DFT results

[HSE06 on r2SCAN geometries] amorphous InGaZnO4 with a low mass density of 5.24 g cm⁻³, H atom (of a hydroxyl; nearest O at 0.969 and 2.28 Å; its O has In at 2.22 Å (which has 5 O), In at 2.25 Å (6 O), In at 2.30 Å (5 O)) at interstitial H (charge +1; as a hydroxyl; nearest metals In at 2.6 Å, In at 2.7 Å, In at 2.7 Å, Zn at 2.7 Å and Zn at 3.6 Å) (remark: such values missed their lab check, which had only other elements; a learned potential made the glass): quadrupole coupling C_Q of ²H = 0.294 MHz, field-gradient asymmetry η = 0.04
[PBEsol ΔSCF on r2SCAN+rVV10 geometries] amorphous SiO2 with 4.1 OH per nm², N atom (in a molecule with no bond to the surface; bonded to 2 C and Ta; accepting an H bond from O) of intact adsorbed Ta(NMe2)5, coverage 0.69 per nm² (remark: its lab check passed, but had no case like this; one small patch, and a learned potential made the glass; the surface is metastable, as it has a lower form; at best metastable, as a reacted form is lower): core-level N 1s binding energy (from the vacuum level of the adsorbate-free surface, calibrated to one measured line) = 403.80 eV